Q: What does optB88-vdW//r²SCAN+rVV10 give for the reaction O-H* + Ru(cymene)(chd) → O-Ru(chd)(cymene·H)* (Ru(cymene)(chd) = (1,3-cyclohexadiene)(p-cymene)ruthenium) on amorphous SiO₂ surface bearing 4.1 OH groups per nm² (slab cell with a surface area of 1.45 nm²) (remark: r2SCAN+rVV10 missed its lab check on barriers; a lower path may exist; one patch of a glass that a learned potential made; the adsorbed and transition states count from slightly different forms of the surface; the reference surface relaxed to a lower form; the slab has a lower form)?
A: The activation energy from the adsorbed state is 1.49 eV.

Task: estimate the r²SCAN+rVV10 result for the reaction SiHCl(g) → SiHCl* (addition to dangling bonds; the Si atom bridges the two sites) at the two atoms of one dimer (bare Ge and bare Ge) on 2×1-reconstructed Si(001), otherwise H-terminated (lateral cell area of 2.36 nm²) (remark: this method missed its lab check on barriers; a barrierless path may exist).
Answer: activation barrier relative to the adsorbed state 0.16 eV and TS energy vs. separated reactants -1.82 eV

Task: estimate the RPBE//r²SCAN+rVV10 result for the reaction HBpin → B(pin)* + H* (HBpin = pinacolborane) on bare TiN(100) (1.16 nm² cell) (remark: r2SCAN+rVV10 missed its lab check on barriers).
Answer: activation energy from the adsorbed state 1.00 eV and apparent activation energy relative to the separated reactants 1.17 eV

Q: What does r²SCAN+rVV10 give for the reaction GaCH3(g) + H* → GaH(CH3)* (insertion in a surface bond) at a surface Si atom on Si(001)-2×1 with H termination (lateral cell size 2.36 nm²) (remark: not checked against measurements)?
A: The energy barrier relative to the adsorbed reactants is 0.74 eV, the energy of the transition state with respect to the infinitely separated reactants is 0.06 eV and the Ea,rev is 1.38 eV.